Calculated properties

r2SCAN+rVV10 gives the reaction SiMe3(NHSiMe3) → C6H18NSi2* + H* (by C-H scission; SiMe3(NHSiMe3) = hexamethyldisilazane) on bare Cu(111) (0.88 nm² cell) (remark: crowded by its periodic images) a Bader charge on the reacting C atom in the transition state of -0.91 e and a Bader charge on the reacting H atom in the transition state of -0.12 e.
r2SCAN+rVV10 gives the reaction BuPO3H2 → C4H10O3P* + H* (by C-H scission; BuPO3H2 = butylphosphonic acid) on Mo(110) (clean surface) (slab cell with a surface area of 1.12 nm²) a Bader charge on the reacting C atom in the transition state of -0.97 e and a Bader charge on the reacting H atom in the transition state of -0.15 e.
r2SCAN+rVV10 gives the reaction Mo(PhEt)2 → C16H19Mo* + H* (by C-H scission; Mo(PhEt)2 = bis(ethylbenzene)molybdenum) at a full inhibitor layer of butylphosphonic acid (bound by BuPO3H2 → PC4H10O3* + ½ H2; 5.4 per nm²), less one molecule per cell, on W(110) (clean surface) (slab cell with a surface area of 1.48 nm²) (remark: an unconfirmed saddle; the reference layer relaxed to a lower form) a Bader charge on the reacting C atom in the transition state of -0.23 e and a Bader charge on the reacting H atom in the transition state of -0.23 e.
r2SCAN+rVV10 gives the reaction Ru(tmm)(CO)3 → C7H5O3Ru* + H* (by C-H scission; Ru(tmm)(CO)3 = tricarbonyl(trimethylenemethane)ruthenium) at a full inhibitor layer of acetic acid (bound by AcOH → C2H3O2* + ½ H2; 6.8 per nm²), less one molecule per cell, on Co(0001) (clean surface) (slab cell with a surface area of 1.47 nm²) (remark: an unconfirmed saddle; the inhibitors move aside, over an unknown barrier) a Bader charge on the reacting C atom in the transition state of -0.44 e and a Bader charge on the reacting H atom in the transition state of -0.09 e.
r2SCAN+rVV10 predicts that the reaction Ru(chd)(CO)3 → C9H7O3Ru* + H* (by C-H scission, on the surface's metal atoms; Ru(chd)(CO)3 = tricarbonyl(1,3-cyclohexadiene)ruthenium) at a full inhibitor layer of butanal (bound by butanal → C4H7O* + ½ H2; 5.6 per nm²), less one molecule per cell, on bare TiN(100) (1.78 nm² cell) (remark: its electronic state is in doubt) has a Bader charge on the reacting C atom in the transition state of -0.01 e and a Bader charge on the reacting H atom in the transition state of -0.45 e.
r2SCAN+rVV10 gives the reaction Ru(tmm)(CO)3 → C7H5O3Ru* + H* (by C-H scission; Ru(tmm)(CO)3 = tricarbonyl(trimethylenemethane)ruthenium) at a full inhibitor layer of benzaldehyde (bound by benzaldehyde → C7H5O* + ½ H2; 2.5 per nm²) on Ru(0001) (clean surface) (slab cell with a surface area of 1.57 nm²) (remark: the inhibitors move aside, over an unknown barrier) a Bader charge on the reacting C atom in the transition state of -0.31 e and a Bader charge on the reacting H atom in the transition state of -0.03 e.
r2SCAN+rVV10 gives the reaction SiH2Cl2(g) + H* → SiH2Cl* + HCl(g) (exchange with a surface group; the two bonds swap partners) at a surface C atom on H-terminated 4H-SiC(000-1) (lateral cell size 0.98 nm²) (remark: charges from the smooth valence density) a net Bader charge of the reacting C at the TS of -2.46 e, a net Bader charge of the reacting H at the TS of 0.25 e, a net Bader charge of the reacting Si at the TS of 2.69 e and a net Bader charge of the reacting Cl at the TS of -0.62 e.
r2SCAN+rVV10 gives the reaction O-H* + BuCN → O-(BuCN·H)* (BuCN = pentanenitrile) on a-SiO2 with a surface OH coverage of 4.1 per nm² (slab cell with a surface area of 1.45 nm²) (remark: one patch of a glass that a learned potential made; the slab has a lower form) a Bader charge on the reacting C atom in the transition state of 1.07 e and a Bader charge on the reacting N atom in the transition state of -1.41 e.
r2SCAN+rVV10 gives the reaction Mo(NMe2)4 → C8H23MoN4* + H* (by C-H scission; Mo(NMe2)4 = tetrakis(dimethylamido)molybdenum) on bare Pt(111) (1.07 nm² cell) a Bader charge on the reacting C atom in the transition state of 0.56 e and a Bader charge on the reacting H atom in the transition state of -0.01 e.